{"compound": "bare m-WO3(001) surface", "system": "recoil ejection of O from the surface, outermost O coordinated to 1 W of the surface, one run after a 8.301 eV kick straight out along the normal, lateral cell area 1.08 nm², 0 K", "method": "r²SCAN molecular dynamics", "force pulling the O back (at 5.83 fs) [eV/Å]": 8.05, "force pulling the O back (at 14.12 fs) [eV/Å]": 3.58, "force pulling the O back (at 26.5 fs) [eV/Å]": 1.48, "force pulling the O back (at 43.75 fs) [eV/Å]": 0.46}